Computed values

DFT (PBE) gives the (110) 3C-silicon carbide surface (13.9 Å film, hydrogen-capped) a γ (relative to bulk and molecular H2) of -0.080 J/m2.
DFT (PBE) gives the (10-10) hexagonal diamond tin surface (8.0 Å film, hydrogen-capped) a γ (relative to bulk and molecular H2) of 0.317 J/m2.
DFT-LDA gives the (110) diamond cubic silicon surface (5.8 Å film, hydrogen-capped) a γ (relative to bulk and molecular H2) of 0.037 J/m2.
DFT (PBEsol) gives the (110) germanium-IV surface (4.9 Å film, hydrogen-capped) a γ (relative to bulk and molecular H2) of 0.372 J/m2.
PBEsol+D3(BJ) gives the (11-20) Ge3Sn surface (P3m1, no. 156) (8.3 Å film, hydrogen-capped) (remark: doubtful: it includes the strain energy of another functional's geometry) a γ (relative to bulk and molecular H2) of 0.535 J/m2.
r2SCAN meta-GGA predicts that the (110) zinc blende SiGe surface (F-43m, no. 216) (6.0 Å film, hydrogen-capped) (remark: doubtful: it includes the strain energy of another functional's geometry) has a γ (relative to bulk and molecular H2) of 0.227 J/m2.
PET-OMAD-S (machine-learned potential) predicts that the (100) SnSi3 surface (Pmma, no. 51) (7.9 Å film, hydrogen-capped) has a γ (relative to bulk and molecular H2) of 0.146 J/m2.
DFT (PBE) predicts that the (11-20) SnGe surface (R-3m, no. 166) (6.6 Å film, hydrogen-capped) has a γ (relative to bulk and molecular H2) of 0.288 J/m2.
PET-OMAD-S (machine-learned potential) gives the (100) surface of SnSi2Ge3 (I-4m2) (8.1 Å film, hydrogen-capped) a γ (relative to bulk and molecular H2) of 0.257 J/m2.
r2SCAN+rVV10 gives the (11-20) GeSi2 surface (P3m1, no. 156) (5.8 Å film, hydrogen-capped) a γ (relative to bulk and molecular H2) of 0.294 J/m2.
DFT (PBE) gives the (100) GeSi5 surface (Imm2, no. 44) (5.8 Å film, hydrogen-capped) a γ (relative to bulk and molecular H2) of 0.134 J/m2.
DFT (PBEsol) predicts that a (111)-oriented surface of cubic diamond (carbon) (6.2 Å film, hydrogen-capped) has a γ (relative to bulk and molecular H2) of -0.919 J/m2.
DFT (PBEsol) predicts that the (11-20) Si2GeSn surface (P3m1, no. 156) (4.1 Å film, hydrogen-capped) has a γ (relative to bulk and molecular H2) of 0.221 J/m2.